Simulation summary

## hydroxylated α-cristobalite SiO₂(101) (single silanols, 4.9 OH/nm²), band of the rock of CH3 bonded to C (mixed with the C-C stretch of CH3 bonded to C; 2 modes per cell) at the reacting site before the step O-Ru(EtCp)* + N2H4 → O-Ru(NHNH2)* + EtCpH (earlier: Ru(EtCp)(dmpd) binds at O-H and loses dmpd as Hdmpd; dmpd = 2,4-dimethylpentadienyl), slab model with a cell area of 1.6 nm²
r2SCAN+rVV10 results
remark: such values missed their lab check in r2SCAN+rVV10
mean harmonic wavenumber weighted by IR intensity: 1090 cm⁻¹
harmonic wavenumber with deuterium substituted for hydrogen: 892 cm⁻¹